{"compound": "Mg3In2Ga", "space_group": "#65", "system": "(010) surface plane, 20.4 Å slab", "method": "DFT-HSE06", "calculated bandgap energy [eV]": 0.0}
{"compound": "In2GaPSb2", "space_group": "#156", "system": "neutral antisite Ga on the P sublattice, 24-site supercell", "method": "DFT-r2SCAN", "average outward displacement of the defect's nearest neighbors [Å]": -0.009, "maximum host-atom displacement [Å]": 0.078}